First-principles data

crystal; symmetry; system; theory; remark; ⁶⁹Ga isotropic hyperfine coupling [MHz]; ⁶⁹Ga anisotropic hyperfine parameter b (A∥ = a + 2b) [MHz]
beta-Ga2O3; C2/m; Cr on Ga's site, charge +1, spin 1, on the Ga site with 6 O at a mean 2.00 Å, about Cs symmetry, nucleus: Ga with 6 O at 1.93 to 2.10 Å, 3.06 Å from the atom with the most spin, mean of 2 alike; HSE06; the isotropic part lacks core polarization; 32.6; 1.42
wurtzite GaN; P63mc; vacancy of Ga next to a vacancy of N, charge -1, spin 1/2, about C1 symmetry, nucleus: Ga with 4 N at 1.85 to 1.98 Å, 3.87 Å from the atom with the most spin; PBEsol on HSE06 geometries; the isotropic part lacks core polarization; -20.5; 0.08
monoclinic IGZO (InGaZnO₄); P2/m; Zn-Ga pair (Zn_Ga–Ga_Zn), Ga and Zn ordered in rows, charge +1, spin 1/2, about C1 symmetry, nucleus: Ga with 5 O at 1.88 to 2.01 Å, 1.95 Å from the atom with the most spin; HSE06; the isotropic part lacks core polarization; -69.2; -1.16